Calculated properties

Pb(001) on NbO(110) (niobium monoxide structure) | r2SCAN+rVV10 | work of interfacial separation per unit area 1.75 J m-2 | work of adhesion (limited to the metal's work of cohesion) 0.93 J m-2 | θ$_c$ 0 degrees | interfacial distance 1.90 angstrom
cubic K$_2$PdCl$_6$ (111) on a rhombohedral Bi$_2$Te$_2$Se (0001) substrate | r2SCAN+rVV10 | interface separation energy 0.23 J m-2 | shortest film–substrate distance 3.47 angstrom | interfacial dipole shift 0.45 eV